Computed values

Mn₆Co₅Pt (space group No. 71), neutral Co vacancy (V_Co) (site 1 of 3), supercell of 24 atoms; DFT-PBEsol; average outward breathing displacement of the defect's nearest neighbours: -0.076 angstrom; largest host-atom relaxation distance: 0.093 angstrom
VAu4 (space group Fmmm), neutral Au vacancy (next to 12 Au), 30-atom cell; DFT-r2SCAN; average outward breathing displacement of the defect's nearest neighbours: -0.035 angstrom; largest host-atom relaxation distance: 0.060 angstrom
BeInAlSe₄ (space group No. 82), neutral antisite Al on the In sublattice (Al_In), supercell of 56 atoms; DFT-r2SCAN; average outward breathing displacement of the defect's nearest neighbours: -0.175 angstrom; largest host-atom relaxation distance: 0.178 angstrom
Hf₂Sn₃S₁₀ (space group No. 164), neutral S vacancy (V_S) (site 4 of 5), supercell of 45 atoms; r2SCAN+D3(BJ); average outward breathing displacement of the defect's nearest neighbours: 0.055 angstrom; largest host-atom relaxation distance: 0.633 angstrom
CdHg₅Te₆ (space group No. 156), neutral Hg vacancy (V_Hg) (site 4 of 5), supercell of 36 atoms; DFT-r2SCAN; average outward breathing displacement of the defect's nearest neighbours: -0.241 angstrom; largest host-atom relaxation distance: 0.288 angstrom
TiCrIr₆ (space group No. 123), neutral Ti vacancy (V_Ti), supercell of 32 atoms; DFT-r2SCAN; average outward breathing displacement of the defect's nearest neighbours: -0.028 angstrom; largest host-atom relaxation distance: 0.044 angstrom
Mg₃Zn₈Sn (space group No. 156), neutral antisite Zn on the Mg sublattice (Zn_Mg) (next to 3 Mg, 1 Sn and 12 Zn), supercell of 36 atoms; DFT-r2SCAN; average outward breathing displacement of the defect's nearest neighbours: -0.019 angstrom; largest host-atom relaxation distance: 0.077 angstrom
Pb₆S₂Se₃Te (space group No. 2), neutral Se vacancy (V_Se) (site 2 of 2), supercell of 36 atoms; DFT-r2SCAN; average outward breathing displacement of the defect's nearest neighbours: -0.149 angstrom; largest host-atom relaxation distance: 0.721 angstrom